hydroxylated α-cristobalite SiO2(101) with 4.9 single silanols per nm², reaction O-H* + Mn(iPr-amd)2 → O-Mn(iPr-amd)* + HiPr-amd (first ligand exchange; iPr-amd = N,N'-diisopropylacetamidinato), 1.63 nm² simulation cell; r2SCAN+rVV10 (remark: a second program differs on some of this step's energies); zero-point vibrational energy (ZPVE) correction to the reaction energy between separated reactants and separated products: 0.04 eV
amorphous-phase Sc2O3, reaction Sc-O + HF → Sc-F + H-O of one molecule with one Sc-O bond, one typical site: 2.03 Å bond, attacked Sc with 6 O neighbors, leaving O with 4 Sc neighbors, angles to the bond 92°, 98° and 119°; r2SCAN+rVV10 (remark: a learned potential made the glass; other bonds change too; the molecule falls apart with no barrier; the attacked bond doesn't fully break; includes a lasting rearrangement of the glass); ΔZPE of reaction (vs. free molecule + bare glass): 0.08 eV